Calculated properties

[PET-MAD-S 1.6 (machine-learned potential)] beryllium silicon nitride (BeSiN2) (P-6m2, #187) (remark: without LO-TO splitting): highest phonon wavenumber at q = 0 (without LO–TO splitting) = 1064 cm^-1
[DFT (PBEsol)] Fe3Ni2 intermetallic (P4/mmm, #123), (001) plane strained biaxially by +2%, remaining dimensions unchanged: net magnetic moment μ = 1.77 μB per atom; vs expt.: unstrained Fe0.6Ni0.4 (alloy, Fm-3m): saturation moment per atom 1.82 μB
[EAM (force field)] CoAu2Cu intermetallic (C2/m, #12), (100) plane strained biaxially by +2%: volume = 14.6 Å³ per atom
[GFN1-xTB (tight binding)] NbSi4C5 (P3m1, #156): volume = 11.8 Å³ per atom
[PET-OMat-S (machine-learned potential)] MnPdPtNi intermetallic (Pmmm, #47): volume = 13.9 Å³ per atom
[DFT-LDA] lead scandium tantalum oxide (Pb2ScTaO6) (Amm2, #38): hole eff. mass (directional harmonic avg.) = 0.614 m_0
[DFT (r2SCAN)] Ti2Si3C5 (R3m, #160), (0001) plane strained biaxially by -1.2%: strain energy per atom = 4.806 meV per atom, avg. in-plane stress (+ = tension) = -5.606 GPa
[rVV10] CdNiCl4 (cadmium nickel chloride) (C2/m, #12), uniaxial strain ε = -2.4% along [010] (remark: without LO-TO splitting): highest phonon wavenumber at q = 0 (without LO–TO splitting) = 244 cm^-1
[PET-OMat-S+D3(BJ) (machine-learned potential)] HfSSe (P-3m1, #164): volume = 22.9 Å³ per atom
[vdW-DF2] Ba3TiO5 (barium titanium oxide) (I4/mcm, #140), (110) plane strained biaxially by -0.5% (remark: doubtful): hole eff. mass (directional harmonic avg.) = 1.406 m_0
[DFT (PBE)] SnGeSb4Te8, two-dimensional (2D) nanosheet, uniaxial ΔL/L0 = -0.8% along the in-plane direction orthogonal to a shortest lattice vector: computed minimum direct band gap = 0.387 eV
[PBE+D3(BJ)] ZrPtS2Se2 (Pm), on the lattice of TiPtS2Se2 (remark: doubtful: the gap is so narrow that the bands may be crossed or inverted): computed minimum direct band gap = 0.486 eV